| Crystal | System | Theory | Remark | Result |
|---|---|---|---|---|
| P42/nmc Hf₀.₅Zr₀.₅O₂ containing 3.12 cation% Si and non-compensating O vacancies on 3.12% of the O sublattice | zero stress, one Zr₁₆Hf₁₅SiO₆₂ special quasirandom structure (SQS) | DFT (PBEsol) | the same calculation in r2SCAN+rVV10 missed its lab check | tr(ε^S)/3 (static, relative) 47.5; lowest principal static dielectric constant at constant strain 22.8; intermediate principal component of the static permittivity tensor (clamped) 56.9; largest principal low-frequency dielectric constant, clamped (fixed strain) 62.8 |
| polar orthorhombic (Pca21) ZrO₂ with Er on 6.25% of the cation sites and compensating vacancies on 1.56% of the O sites | (001) film, 0% biaxial strain, one Zr₃₀Er₂O₆₃ SQS | DFT (PBEsol) | not checked against measurements | tr(ε^S)/3 (static, relative) 26.4; static relative permittivity εr along the film normal at constant strain 28.7; mean high-frequency relative permittivity 5.42; static relative permittivity εr along the long axis a at constant strain 22.3; κ along b (static, fixed strain) 28.2; static dielectric tensor component ε33 at fixed strain, with 3 along the polar axis c 28.7 |
| tetragonal (P42/nmc) HfO2 with Al on 18.8% of the cation sites and compensating vacancies on 4.69% of the O sites | stress-free, one quasi-random Hf26Al6O61 cell | DFT (r2SCAN) | the same calculation in r2SCAN+rVV10 missed its lab check; the tetragonal cell is distorted, and is tetragonal only on average | tr(ε^S)/3 (static, relative) 24.0; lowest principal static dielectric constant at constant strain 18.0; intermediate principal component of the static permittivity tensor (clamped) 24.7; largest principal low-frequency dielectric constant, clamped (fixed strain) 29.4 |
| scandium-doped HfO₂, monoclinic P21/c polymorph, 6.25% cation-site substitution, 1.56% of O sites vacant as compensation | epitaxially strained to the (111) plane of the polar phase at +1% biaxial strain, in its own lowest-energy orientation, single Hf₃₀Sc₂O₆₃ SQS | DFT (r2SCAN) | not checked against measurements | tr(ε^S)/3 (static, relative) 18.3; zero-frequency out-of-plane permittivity, strain-clamped, with long axis roughly 55° and twofold axis roughly 55° from the film normal and the normal in the obtuse monoclinic angle 19.5; mean high-frequency relative permittivity 4.67; lowest principal static dielectric constant at constant strain 15.7; intermediate principal component of the static permittivity tensor (clamped) 19.2; largest principal low-frequency dielectric constant, clamped (fixed strain) 20.0 |
| monoclinic (P21/c) ZrO2 with Al on 6.25% of the cation sites and compensating vacancies on 1.56% of the O sites | stress-free, one quasi-random Zr30Al2O63 cell | hybrid DFT (HSE06) | - | tr(ε^S)/3 (static, relative) 18.6; lowest principal static dielectric constant at constant strain 16.0; intermediate principal component of the static permittivity tensor (clamped) 19.0; largest principal low-frequency dielectric constant, clamped (fixed strain) 20.8 |
| oxygen-deficient Sc-doped rutile TiO₂ (2 Ti-site Sc and 1 O vacancy in 8 f.u.) | energetically most favorable arrangement found, (110) epilayer strained to match SnO₂, Cm space group, axes of the rutile parent cell with a ≤ b, single-domain fixed-cell response at 0 K | DFT (PBEsol) | the same calculation in r2SCAN+rVV10 missed its lab check; for one orientation of the dopants; the cell is polar, so this may be a frozen ferroelectric's response; undoped rutile TiO2 comes out much too soft | average static dielectric constant 58.2; static relative permittivity along the film normal 30.0; static k-value in the a direction 44.0; static dielectric tensor component εbb 45.7; static relative permittivity along the c axis 84.8 |
| Sc-doped, O-deficient tetragonal Hf₀.₅Zr₀.₅O₂ (P42/nmc) with Sc on 12.5% of cation sites and compensating vacancies on 3.12% of O sites | epitaxially strained to the (111) plane of the polar phase at +2% biaxial strain, in its own lowest-energy orientation, single Hf₁₄Zr₁₄Sc₄O₆₂ SQS | DFT (r2SCAN) | the same calculation in r2SCAN+rVV10 missed its lab check; the tetragonal cell is distorted, and is tetragonal only on average | tr(ε^S)/3 (static, relative) 30.0; clamped static out-of-plane κ for a fourfold axis about 55° to the film normal 26.3; lowest principal static dielectric constant at constant strain 21.7; intermediate principal component of the static permittivity tensor (clamped) 30.6; largest principal low-frequency dielectric constant, clamped (fixed strain) 37.7 |
| P42/nmc tetragonal HfO₂ containing 3.12% gadolinium and 3.12% tantalum on the metal sites | zero stress, one Hf₃₀GdTaO₆₄ special quasirandom structure (SQS) | r²SCAN+rVV10 | this method missed its lab check; the cell is held, and may deform if free; linear only in small fields; the atoms moved further after the cell was relaxed, which leaves some stress | tr(ε^S)/3 (static, relative) 58.5; lowest principal static dielectric constant at constant strain 18.3; intermediate principal component of the static permittivity tensor (clamped) 75.6; largest principal low-frequency dielectric constant, clamped (fixed strain) 81.7 |
| Sc-doped, O-deficient tetragonal Hf₀.₅Zr₀.₅O₂ (P42/nmc) with Sc on 6.25% of cation sites and compensating vacancies on 1.56% of O sites | epitaxially strained to the (111) plane of the polar phase at -2% biaxial strain, in its own lowest-energy orientation, single Hf₁₅Zr₁₅Sc₂O₆₃ SQS | DFT (PBEsol) | the same calculation in r2SCAN+rVV10 missed its lab check; the tetragonal cell is distorted, and is tetragonal only on average | tr(ε^S)/3 (static, relative) 38.4; clamped static out-of-plane κ for a fourfold axis about 55° to the film normal 35.7; lowest principal static dielectric constant at constant strain 19.9; intermediate principal component of the static permittivity tensor (clamped) 39.6; largest principal low-frequency dielectric constant, clamped (fixed strain) 55.7 |
| Pr-doped, O-deficient tetragonal HfO₂ (P42/nmc) with Pr on 6.25% of cation sites and compensating vacancies on 1.56% of O sites | zero stress, one Hf₃₀Pr₂O₆₃ special quasirandom structure (SQS) | DFT-LDA | the same calculation in r2SCAN+rVV10 missed its lab check; the tetragonal cell is distorted, and is tetragonal only on average; the cell is held, and may deform if free; linear only in small fields | tr(ε^S)/3 (static, relative) 33.4; lowest principal static dielectric constant at constant strain 21.2; intermediate principal component of the static permittivity tensor (clamped) 35.4; largest principal low-frequency dielectric constant, clamped (fixed strain) 43.5 |
| neodymium-doped ZrO₂, monoclinic P21/c polymorph, 6.25% cation-site substitution, 1.56% of O sites vacant as compensation | zero stress, one Zr₃₀Nd₂O₆₃ special quasirandom structure (SQS) | DFT (PBEsol) | - | tr(ε^S)/3 (static, relative) 21.0; lowest principal static dielectric constant at constant strain 17.3; intermediate principal component of the static permittivity tensor (clamped) 22.0; largest principal low-frequency dielectric constant, clamped (fixed strain) 23.6 |
| Ca-doped, O-deficient tetragonal ZrO₂ (P42/nmc) with Ca on 3.12% of cation sites and compensating vacancies on 1.56% of O sites | epitaxially strained to the (111) plane of the polar phase at 0% biaxial strain, in its own lowest-energy orientation, single Zr₃₁CaO₆₃ SQS | DFT (r2SCAN) | the same calculation in r2SCAN+rVV10 missed its lab check | tr(ε^S)/3 (static, relative) 54.1; clamped static out-of-plane κ for a fourfold axis about 55° to the film normal 52.1; lowest principal static dielectric constant at constant strain 19.6; intermediate principal component of the static permittivity tensor (clamped) 69.7; largest principal low-frequency dielectric constant, clamped (fixed strain) 72.9 |